First-principles data

1. C dangling bond (backed by three C, a C on a Si site of the top layer) with N in place of the C near the interface of SiO2 on the polar faces of 4H-SiC (model 4), distance from interface 1 1.1 Å, within 4H-SiC, (0001) Si-face in contact with SiO2: HSE06 (remark: one site in one model; shallow levels aren't counted) thermodynamically stable charge state with EF at the 4H-SiC valence band maximum 1 e, stable charge state for EF at the 4H-SiC conduction band minimum 0.00 e